Task: estimate the LDA result for LaYTl<sub>2</sub>Te<sub>2</sub>S<sub>2</sub> in P2/m.
Answer: calculated bandgap energy 0.62 eV

Task: estimate the WC result for Cs<sub>2</sub>ZnF<sub>5</sub> in P4/mmm (remark: doubtful: the average over energy may be far from the value at the Fermi level itself, and can even change the other way).
Answer: near-Fermi-level density of states (DOS, window half-width ≈ 0.2 eV) 0.873 states/eV per atom

Q: What does r2SCAN give for CaIrAg in Imma?
A: The near-Fermi-level density of states (DOS, window half-width ≈ 0.2 eV) is 0.781 states/eV per atom, the direction-averaged ω<sub>p</sub> is 3.701 eV and the direction-averaged ρλ is 14.45 10⁻¹⁶ Ω m².

Task: estimate the HSE06 result for La2NiSi in R3m (on the lattice of La2NiGa) (remark: doubtful: it relaxed to a cell whose proportions differ from the given one's by over 8%).
Answer: calculated bandgap energy 0.00 eV

Task: estimate the PBEsol result for TiNbSi<sub>2</sub>As<sub>2</sub> in P4mm.
Answer: near-Fermi-level density of states (DOS, window half-width ≈ 0.2 eV) 0.304 states/eV per atom, Voigt–Reuss–Hill shear modulus 111.7 GPa, Young's modulus (Voigt–Reuss–Hill average) 269.2 GPa, C<sub>11</sub> 279.4 GPa, C<sub>12</sub> 94.15 GPa and C<sub>13</sub> 77.38 GPa

Q: What does MS0 give for HfLiZn in P-6m2?
A: The formation energy per atom is -0.01 eV atom⁻¹.

Q: What does HSE06 give for K<sub>2</sub>NaLiSSe in Pmm2?
A: The calculated min. direct gap is 3.508 eV.

Task: estimate the HSE06 result for LiBa<sub>2</sub>RuO<sub>6</sub> in Fm-3m.
Answer: near-Fermi-level density of states (DOS, window half-width ≈ 0.2 eV) 0.485 states/eV per atom